Calculated properties

Within r2SCAN+rVV10, substitutional lithium on the iron site in rhombohedral BiFeO3 in R3c, No. 161 (substitution level 1/8) is found to have a theoretical widest band gap in the vicinity of the Fermi level of 0.673 eV and a theoretical HOMO-LUMO energy gap ΔEHL of 0.000 eV. Cs3TeO3F3 in R3 was studied in r2SCAN+D3(BJ)-ATM, where its theoretical widest band gap in the vicinity of the Fermi level equals 3.712 eV and its theoretical HOMO-LUMO energy gap ΔEHL equals 3.712 eV. monoclinic InGaAl2S6 in C2/c, No. 15 was studied in HSE06 hybrid DFT, where its theoretical widest band gap in the vicinity of the Fermi level equals 2.432 eV and its theoretical HOMO-LUMO energy gap ΔEHL equals 2.432 eV. Within PBE0, BaHfV2O8 in P-3m1 is found to have a theoretical widest band gap in the vicinity of the Fermi level of 5.500 eV and a theoretical HOMO-LUMO energy gap ΔEHL of 5.500 eV. Within DD-RSH-CAM, monoclinic Al8As3Sb5 in Pm, No. 6 is found to have a theoretical widest band gap in the vicinity of the Fermi level of 1.420 eV and a theoretical HOMO-LUMO energy gap ΔEHL of 1.420 eV. Within HSE06+D3(BJ), Se substituting for Te (6-fold site) in Te4O9 in R-3 (1 in 8) is found to have a theoretical widest band gap in the vicinity of the Fermi level of 3.190 eV and a theoretical HOMO-LUMO energy gap ΔEHL of 3.190 eV. Within HISS, orthorhombic BaSnO3 in Imma, No. 74 (remark: doubtful) is found to have a theoretical widest band gap in the vicinity of the Fermi level of 3.954 eV and a theoretical HOMO-LUMO energy gap ΔEHL of 3.954 eV. Measurements on BaSnO3 (cubic) find a band gap of 2.95 eV (single crystal, indirect, undoped, optical absorption). rhombohedral Ga3Al5As4Sb4 in R3m, No. 160 was studied in HSE06 hybrid DFT, where its theoretical widest band gap in the vicinity of the Fermi level equals 0.578 eV and its theoretical HOMO-LUMO energy gap ΔEHL equals 0.578 eV. Within HSE06 hybrid DFT, a neutral helium interstitial defect in trigonal Cs2LiMnH6 in P-3, No. 147 (30-atom supercell) (remark: doubtful) is found to have a theoretical widest band gap in the vicinity of the Fermi level of 2.902 eV. Within DFT (PBEsol), Zn substituting for Ga (next to 3 As and 1 Sb) in GaAl2As2Sb in P1 (1 in 4) is found to have a theoretical widest band gap in the vicinity of the Fermi level of 0.359 eV and a theoretical HOMO-LUMO energy gap ΔEHL of 0.000 eV. Within HSE06 hybrid DFT, substitutional phosphorus on the selenium site (site 3 of 3) in monoclinic Sb2Se3 in P21/m, No. 11 (substitution level 1/24) (remark: doubtful: the cells may differ in a second way, such as a distortion that only some of them made, so their differences needn't come from the stated change) is found to have a theoretical widest band gap in the vicinity of the Fermi level of 0.835 eV. When undoped Sb2Se3 (Pnma) is measured, the band gap is 1.2 eV (300 K). gamma-Mg2SiO4 was studied in r2SCAN-L, where its theoretical widest band gap in the vicinity of the Fermi level equals 5.537 eV and its theoretical HOMO-LUMO energy gap ΔEHL equals 5.537 eV. Experiment gives Mg2SiO4 (forsterite, Pnma) a band gap of 7.8 eV. delafossite AgInO2 was studied in HSE06 hybrid DFT, where its theoretical widest band gap in the vicinity of the Fermi level equals 1.638 eV and its theoretical HOMO-LUMO energy gap ΔEHL equals 1.638 eV. As measured, AgInO2 (R-3m) has a band gap of 1.9 eV (α, delafossite). Substitutional potassium on the strontium site in cubic SrAuP in P213, No. 198 (substitution level 1/8) was studied in DFT (PBEsol), where its theoretical widest band gap in the vicinity of the Fermi level equals 0.498 eV and its theoretical HOMO-LUMO energy gap ΔEHL equals 0.000 eV. Within PBE0@PBE, In2GaAlO6 in P1 is found to have a theoretical widest band gap in the vicinity of the Fermi level of 4.116 eV and a theoretical HOMO-LUMO energy gap ΔEHL of 4.116 eV. Substitutional germanium on the tellurium site in stannite Cu2CdSiTe4 in I-42m, No. 121 (12.5% Ge-doped) was studied in r2SCAN meta-GGA, where its theoretical widest band gap in the vicinity of the Fermi level equals 0.343 eV and its theoretical HOMO-LUMO energy gap ΔEHL equals 0.000 eV.